gas-phase dissociative ionization e⁻ + IrMe(CO)4 → Ir(CO)4 + CH3⁺ + 2 e⁻
functional: r²SCAN-D4//ωB97X-D3(BJ)
remark: not checked against measurements
thermochemical reaction threshold ΔE(0 K): 12.23 eV

gas-phase ion-pair process e⁻ + Zn(SH)2 → Zn(SH)⁺ + SH⁻ + e⁻
functional: PBE0-D3(BJ)//ωB97X-D3(BJ)
remark: not checked against measurements
thermochemical reaction threshold ΔE(0 K): 9.52 eV

the gas-phase ion-pair formation e⁻ + Se(iPr)Cl → SeCl⁻ + iPr⁺ + e⁻
functional: r²SCAN-D4//ωB97X-D3(BJ)
remark: not checked against measurements
thermochemical reaction threshold ΔE(0 K): 7.41 eV

gas-phase EI fragmentation SOF4 + e⁻ → [SF4]⁺ + O + 2e⁻
functional: ωB97M-V//ωB97X-D3(BJ)
remark: not checked against measurements
thermochemical reaction threshold ΔE(0 K): 15.32 eV